formula & space group & theory & result \\
\hline
BrNOPu$_{2}$ & C2/m, #12 & r2SCAN & net magnetic moment 0.00 μB/atom \\
Ca4AgSn3 & P4/mmm & r2SCAN & volume 27.4 Å³/atom \\
Ca-Au-Zn-Ga compound Ca$_{2}$Au$_{4}$ZnGa$_{3}$ & P-4m2, #115 & r2SCAN & bulk modulus 84 GPa \\
Zr-Cu-In compound Zr$_{5}$CuIn$_{4}$ & P4/mmm, #123 & r2SCAN & states at the Fermi level 0.57 per eV per atom \\
CaSn5Se6 & C2/m & r2SCAN+rVV10 & hole mass (at 10° from [10−1]) 0.12 m_e; hole mass (at 10° from [101]) 0.15 m_e; hole mass (along b) 0.31 m_e \\
Ag$_{2}$F$_{4}$O$_{2}$Ru & C2/m, #12 & r2SCAN+rVV10 & bulk over shear modulus 3.94; longitudinal sound speed 2.55 km/s; transverse sound speed 1.11 km/s; mean sound speed 1.25 km/s; Debye temperature 156 K; minimum lattice thermal conductivity 0.47 W/(m K) \\
Mg-Ni-In compound MgNi$_{2}$In$_{2}$ & P-3m1, #164 & r2SCAN & interband ε2 (3 eV) 14; interband ε2 (5 eV) 7.7 \\
KGeVSe3 & P21/m & r2SCAN+rVV10 & formation energy -0.90 eV/atom \\
Ba-Pt compound Ba$_{2}$Pt & Fm-3m, #225 & r2SCAN & absorption of a small sphere in water (400 to 700 nm) 29 μm²/μm³; absorption of a small sphere in water (700 to 1350 nm) 8.3 μm²/μm³ \\
CuOPTh & P4/nmm, #129 & r2SCAN & absorption of a small sphere in water (400 to 700 nm) 7.8 μm²/μm³; absorption of a small sphere in water (700 to 1350 nm) 1.4 μm²/μm³ \\
AsHfS & Immm, #71 & r2SCAN & states at the Fermi level 0.17 per eV per atom \\
PSiV$_{6}$ & Pm-3, #200 & r2SCAN & mean Bader charge (V) 0.52 e; mean Bader charge (Si) -1.48 e; mean Bader charge (P) -1.66 e \\
Na$_{2}$CdThS$_{4}$ (sodium cadmium thorium sulfide) & P2/m, #10 & r2SCAN shifted to the HSE06 gap & refractive index at long wavelengths 2.30; electronic permittivity 5.28; refractive index at 589 nm 2.42; birefringence at long wavelengths 0.127; birefringence at 589 nm 0.156; Abbe number 14 \\
HP$_{2}$ & C2/m, #12 & r2SCAN+rVV10 & distance to the next valence band 1.75 eV \\
Bi$_{3}$AmS$_{6}$ (bismuth americium sulfide) & P2$_{1}$/m, #11 & r2SCAN+rVV10 & electrons per atom (filled shells, Bi 6s) 1.9; band centre from the Fermi level (filled shells, Bi 6s) -10.17 eV; electrons per atom (filled shells, Bi 6p) 2.2; electrons per atom (filled shells, Am 6d) 2.0; electrons per atom (filled shells, Am 5f) 6.3; band centre from the Fermi level (filled shells, Am 5f) -0.88 eV \\
Y-Pt-Sn compound Y$_{2}$Pt$_{9}$Sn & P4/mmm, #123 & r2SCAN & plasma frequency 3.49 eV; rms Fermi velocity 3.79 ×10⁵ m/s; resistivity times mean free path 17.7 ×10⁻¹⁶ Ω m²; lowest plasma frequency 3.17 eV; highest plasma frequency 3.64 eV; resistivity times mean free path along best axis 16.2 ×10⁻¹⁶ Ω m² \\